formula & symmetry & case & expt. & method & remark & surface formation energy [J m⁻²] \\
\hline
GeSi$_{3}$C$_{3}$Sn & R3m & (11$\bar{2}$0) surface plane, 8.4 Å thick film & - & DFT (r2SCAN) & doubtful: it includes the strain energy of another functional's geometry & 1.04 \\
Cd3ZnSe4 & Cm & (010) surface, 10.5 Å film & - & DFT (PBEsol) & - & 0.30 \\
NaSn$_{2}$As$_{2}$ & R$\bar{3}$m & (11$\bar{2}$0) surface plane, 8.1 Å thick film & - & DFT (PBE) & - & 0.55 \\
tetragonal ZrOS & P4/nmm & (100) surface, 3.6 Å film & - & PET-OMat-S (machine-learned potential) & - & 0.29 \\
CoFe & P$\bar{6}$m2 & (11$\bar{2}$0) surface plane, 3.7 Å thick film & - & MEAM (force field) & not the ground state & 2.35 \\
Y4SeSTe4 & Imm2 & (100) surface, 6.7 Å film & - & DFT (r2SCAN) & doubtful: it includes the strain energy of another functional's geometry & 0.69 \\
indium antimonide & Imm2 & (1 0 0) surface plane, 8.4 Å thick film & - & DFT (PBE) & doubtful: it includes the strain energy of another functional's geometry & 0.29 \\
L10 NiPd & - & (1 1 0) surface plane, 9.4 Å thick film & - & DFT (r2SCAN) & doubtful: it includes the strain energy of another functional's geometry & 1.91 \\
CoNiSi$_{4}$ & P4/nmm & (1 0 0) surface plane, 3.8 Å thick film & - & DFT (PBEsol) & - & 1.72 \\
tungsten & - & (1 1 1) surface plane, 6.4 Å thick film & W (Im-3m): mean surface energy 2.9 J/m² & MACE-MPA-0 (machine-learned potential) & - & 3.99 \\
dhcp cobalt & - & (0001) surface plane, 6.0 Å thick film & Co (phase not stated): mean surface energy 2.282 J/m² (high temperature, printed temperature unit doubtful) & DFT (PBEsol) & - & 2.58 \\
MgHgZnS$_{3}$ & P3m1 & (11$\bar{2}$0) surface plane, 7.9 Å thick film & - & PET-MAD-S 1.6 (machine-learned potential) & - & 0.42 \\